DFT results

LuCuTe₂ (P3m1, #156), temperature: 600, doping: 20 by r2SCAN => Fermi surface complexity factor at 600 K for an electron concentration of 10²⁰ cm⁻³ 10.1, n-type power factor anisotropy at 600 K (best-axis peak over worst-axis value at the same doping) 45.0, complexity factor (p-type, 10²⁰ carriers/cm³, 600 K) 1.7, ratio of the maximum p-type power factor along the best axis to the worst-axis power factor at the same carrier concentration and 600 K 1.0
CaCdPb (P-62m, #189) by r2SCAN => formation energy from the elements -0.51 eV/atom
Rb₄Ga₄SiBr₁₂ (R3, #146) by r2SCAN+rVV10 => calculated band gap Eg 3.61 eV
Rb₂HgBr₂F₂ (I4/mmm, #139) by r2SCAN+rVV10 => formation energy from the elements -1.95 eV/atom
ZrNiP (P6₃/mmc, #194) by r2SCAN => width of the photon-energy interval showing hyperbolic behaviour 0.00 eV, chroma 3, perceptual lightness L* 71, colour coordinate a* 0.00, b* color value (+ yellow, − blue) 3, minimum plasma frequency over polarization directions 3.93 eV
TaSiAs (P4/nmm, #129) by PBEsol => phonon-limited TCR at 300 K 0.38 % per K
Na₂O₂ (P6₃/mmc, #194) by r2SCAN => formation energy from the elements -1.18 eV/atom [measured: Na2O2 (P-62m): formation enthalpy = -119.2 kcal/mol, or -1.292 eV/atom (298 K)]
La4As3 (I-43d) by a learned potential, at 300 K with vibrations, on a structure that the potential relaxed and DFT didn't => vibrationally corrected equilibrium volume at 300 K (machine learning interatomic potential) 27.57 Å³ per atom
LiPt₂Be (P4/mmm, #123) by r2SCAN => electrical resistivity due to phonon scattering at 300 K along the least resistive direction 3.36 μΩ cm, maximum-to-minimum directional resistivity ratio 1.00, phonon contribution to the resistivity at 77 K (Ziman formula, r2SCAN meta-GGA) 0.49 μΩ cm, r2SCAN relative temperature coefficient of the electron-phonon resistivity, d(ln ρ)/dT, at 300 K 0.394 % per K, Drude momentum relaxation time at T = 300 K calculated with r²SCAN 25.2 fs, r2SCAN plasma frequency 7.59 eV
AlPS₄ (P-42m, #111) by optB86b-vdW => D_calc 2.01 g/cm3
Mo6IrSi (Pm-3), compare: mixture by PBEsol => V0 (PBEsol) 14.75 Å³ per atom, PBEsol formation energy -0.245 eV/atom
Y₃PaC₂H₄ (P-3m1, #164) by r2SCAN => average volume per atom 13.7 Å³ per atom
YRu3B2 (P6/mmm) by r2SCAN => solar absorption efficiency of a flat surface 39 %, Q_LSP (−ε′/ε″) at 633 nm 0.28, reflectance (633 nm) 60 %, light transmittance τv of a layer of thickness 10 nm under daylight illumination 34 %, ΔR between polarizations at 633 nm 1 points, avg. imaginary dielectric constant from band-to-band transitions (800–2500 nm) 43.4
SmCuCo₂O₆ (R3, #146) by a learned potential, on a structure that the potential relaxed and DFT didn't => mean atomic volume of the structure optimised with a machine-learned potential and not with DFT 9.81 Å³ per atom, MLIP formation energy (MLIP-relaxed structure, no DFT relaxation) -1.637 eV/atom, ML-potential decomposition energy (negative if stable, structure relaxed by the potential and not by DFT) 175 meV per atom
InTiSbO6 (P42nm) by HSE06 => average volume per atom 11.5 Å³ per atom
BiThO₃(IO₃) (P2₁/c, #14) by r2SCAN => high-frequency dielectric constant 5.04
BiIBr2 (C2/m) by r2SCAN+D4 => electron density-of-states effective mass 1.16 mₑ, minimum energy separation to the next conduction band for states near the CBM 0.13 eV, electron effective mass in the lightest direction 0.27 mₑ, effective electron mass mn* in the direction of largest mass 3.10 mₑ, energy separation to the next conduction band at the CBM 0.27 eV, m*_DOS,h 2.90 mₑ
BaHI (P4/nmm, #129) by a fit to the RPA's screening (on r2SCAN's bands) => inverse screening length 1.20 Å⁻¹
Fe3Ru4Ge (Im-3m) by r2SCAN => largest atomic magnetic moment 3.18 μB, μ_0M_s 0.00 T, absolute spin polarisation at the Fermi level 0.0 %, magnetic energy difference ΔE = E_other − EFM (lowest-energy other order) -81 meV per magnetic atom
Al2O2(C4O4) (C2/m) by r2SCAN+rVV10 (remark: without LO-TO splitting) => highest optical phonon frequency at Γ 1833 1/cm
In2NbMoS4 (P-6m2), wavelength: 633, thickness: 10 by r2SCAN, from the optical spectrum => plasma frequency ωp of the free electrons 3.99 eV
Ba₃Au (R-3m, #166) by PBEsol with the coupling to phonons => Sommerfeld coefficient 12.01 mJ/(mol K²)
C11b Zr₂Pd by r2SCAN => room-temperature resistivity 20.8 μΩ cm
orthorhombic CaBr₂ by r2SCAN => net magnetic moment μ 0.00 Bohr magnetons per atom